DFT results

ZrCl4 on dried a-SiO2, free OH density 1.4 × 10¹⁴ cm⁻², with strained, exposed Si, coverage 0.69 per nm², reacted: split into ZrCl3 (on O) and Cl (on Si), 1 Zr-Cl bond opened by rev-vdW-DF2//r2SCAN+rVV10 (remark: the same calculation in r2SCAN+rVV10 missed its lab check; one small patch, and a learned potential made the glass; the surface is metastable, as it has a lower form; other products may be lower) → reactive adsorption energy from the gas (negative if exothermic) -2.59 eV
amorphous In-Ga mixed oxide with a molar In-to-Ga ratio of 1:5, O atom (bonded to 3 Ga; 3.22 Å from the defect) at an O vacancy holding one H (charge -1; as H on metal; the missing O was bonded to 1 In and 3 Ga; nearest metals Ga at 1.5 Å, Ga at 2.1 Å, Ga at 2.1 Å, In at 2.3 Å and In at 3.5 Å) by r²SCAN (remark: not checked against measurements; a learned potential made the glass; metals trap two of the electrons, and in HSE06 such forms are almost never as stable as charge +1; without the cell's charged background, about 0.2 eV higher per unit of positive charge; with the core hole its sign may differ) → initial-state O 1s binding-energy shift (relative to its element's mean in the defect-free film) 0.00 eV, initial-state O 1s binding-energy shift (relative to the same atom without the defect) -0.34 eV
(Ca, Hf) co-doped layered hexagonal GaN with 25% Ca and 25% Hf on the cation sites, layers held flat, zero stress, one Ga24Ca12Hf12N48 special quasirandom structure (SQS) by HSE06 on r2SCAN+rVV10 geometries (remark: not checked against measurements) → highest filled level relative to the wurtzite phase's (aligned at the anions) 0.22 eV, lowest empty level relative to the wurtzite phase's (aligned at the anions) 0.04 eV
low-density a-InGaZnO4 model with ρ = 5.53 g·cm⁻³, In atom (bonded to 5 O; 3.35 Å from the defect) at an O vacancy holding one H (charge -1; as H on metal; the missing O was bonded to 1 In, 1 Ga and 2 Zn; nearest metals Zn at 1.9 Å, Ga at 1.9 Å, In at 2.3 Å, Zn at 2.4 Å and Ga at 3.5 Å) by LAK on r2SCAN geometries (remark: such values missed their lab check, which had only other elements; a learned potential made the glass; it may ionize in a larger cell; metals trap two of the electrons, and in HSE06 such forms are almost never as stable as charge +1) → quadrupole coupling C_Q of ¹¹⁵In -94 MHz
IrAl in Pm-3m, interstitial Cl, most stable site, Cl next to 2 Al and 2 Ir, Cl taken from HCl with release of H2 by RPBE on rescaled r2SCAN geometries (remark: not checked against measurements; the real crystal is probably full of vacancies, unlike this ideal one; the small cell strains the interstitial, raising its energy) → solution energy (without zero-point energy) 8.87 eV, solution energy (with zero-point energy from r2SCAN) 8.90 eV
first transition state in the aqueous cleavage of the Si-Cl bond of Si(SiH3)3-Cl (a cluster model of silicon after a halogen's etch) by water (helped by H3PO4), 3 further explicit waters, etchant at 1 mol/L, associative path; at this point: Si-O forms by ωB97M-V/SMD//B3LYP-D4 → Si-Cl Wiberg bond order (bond to the leaving group) 0.60, intrinsic atomic orbital charge on the central Si 0.27 e, intrinsic atomic orbital charge on the leaving Cl -0.51 e, Si-O Wiberg bond order (forming bond) 0.20
amorphous phase of In-Ga-Zn-O with 4:1:1 cation stoichiometry, O atom (bonded to 2 In, 1 Ga and 1 Zn; 3.65 Å from the defect) at an O vacancy holding one H (charge -1; as H on metal; the missing O was bonded to 3 In and 1 Ga; nearest metals In at 2.2 Å, In at 2.2 Å, Ga at 2.6 Å, In at 2.9 Å and In at 3.0 Å) by r²SCAN (remark: not checked against measurements; a learned potential made the glass; metals trap two of the electrons, and in HSE06 such forms are almost never as stable as charge +1; includes a lasting rearrangement of the glass; without the cell's charged background, about 0.2 eV higher per unit of positive charge; with the core hole its sign may differ) → initial-state O 1s binding-energy shift (relative to its element's mean in the defect-free film) 0.84 eV, initial-state O 1s binding-energy shift (relative to the same atom without the defect) -0.06 eV
amorphous phase of In-Ga-Zn-O with 3:1:1 cation stoichiometry, O atom (bonded to 2 In and 1 Ga; to 3 In and 1 Ga without the defect; 2.54 Å from the defect) at interstitial H (charge +1; as a hydroxyl; nearest metals Zn at 2.5 Å, In at 2.7 Å, Zn at 2.7 Å, In at 2.8 Å and Zn at 2.8 Å) by r²SCAN (remark: such values missed their lab check; a learned potential made the glass) → quadrupole coupling C_Q of ¹⁷O 4.17 MHz, field-gradient asymmetry η 0.62
zinc-blende GaP in F-43m, vacancy of Ga next to a vacancy of P, charge -1, spin 1/2, about Cs symmetry, nucleus: Ga with 4 P at 2.36 to 2.39 Å, 6.78 Å from the atom with the most spin by DD-PBE0 on HSE06 geometries (remark: this charge is never the stable one) → net spin on the atom (in its Voronoi cell) 0.007 electrons
capture of a free electron by vapor-phase Pd(PF3)2 with dissociation to Pd(PF3)⁻ + PF3 by PBE0-D3(BJ)//ωB97X-D3(BJ) (remark: not checked against measurements) → thermochemical threshold energy at 0 K 0.62 eV
Cu(111) (clean surface), 1-hexyne adsorbed, 0.88 nm² of surface per supercell by transition-state theory on rev-vdW-DF2//r2SCAN+rVV10 (remark: this method missed its lab check on desorption) → Arrhenius activation energy of molecular desorption (250 °C) 1.51 eV, log10 of the rate constant of molecular desorption in s⁻¹ (150 °C) 0.9, log10 of the rate constant of molecular desorption in s⁻¹ (250 °C) 4.4, log10 of the rate constant of molecular desorption in s⁻¹ (350 °C) 6.7, log10 of the rate constant of molecular desorption in s⁻¹ (450 °C) 8.4
CF2BrCF2⁺ + F + 2e⁻ channel in electron ionization of gaseous C2F5Br, parent molecule: bromopentafluoroethane by r2SCAN-D4//ωB97X-D3(BJ) → thermochemical threshold energy at 0 K 13.84 eV
AlEt3 adsorbed on bare Si(100), with buckled dimers (p(2×2)), non-dissociative adsorption, θ = 0.85 nm⁻² by r2SCAN+rVV10 (remark: at best metastable, as a reacted form is lower in r2SCAN+rVV10) → deformation energy of the surface 0.16 eV, deformation energy of the adsorbate 0.58 eV, interaction energy of the deformed adsorbate and surface -2.21 eV, nonlocal dispersion term of the adsorption energy -0.51 eV
amorphous Al2O3 with 7.2 OH per nm², reaction O-[C4H12NSi]* + Mo(NtBu)2(NMe2)2 → O-Mo(NtBu)2(NMe2)* + [C4H12NSi]NMe2 (Mo(NtBu)2(NMe2)2 = bis(tert-butylimido)bis(dimethylamido)molybdenum) at a full inhibitor layer of bis(dimethylamino)dimethylsilane (bound by SiMe2(NMe2)2 + H* → SiC4H12N* + C2H7N; 1.8 per nm²), 1.11 nm² cell by r2SCAN+rVV10 (remark: not checked against measurements; a higher saddle may lie on the way; an unconfirmed saddle; crowded by its periodic images; one patch of a glass that a learned potential made; the slab has a lower form) → activation barrier (from the adsorbed state) 3.43 eV
HfO2 in Pca21, vanadium (V, which isn't a vacancy) on Hf's site by DD-RSH-CAM (remark: this method missed its lab check) → highest stable charge 1 e
Al adatom on Al-terminated L12 Al3Sc(110), unreconstructed surface, lowest-energy termination by PBEsol + transition-state theory with r2SCAN vibrations (remark: the same calculation in r2SCAN missed its lab check on pure metals' adatoms) → log10 of the defect's own diffusion coefficient in cm²/s at 300 °C (along [001]) -9.2, log10 of the surface mass-transport diffusivity δD in cm³/s at 100 °C (along [001], stoichiometric crystal) -24.1, log10 of the surface mass-transport diffusivity δD in cm³/s at 300 °C (along [001], stoichiometric crystal) -18.8, log10 of the surface mass-transport diffusivity δD in cm³/s at 400 °C (along [001], stoichiometric crystal) -17.4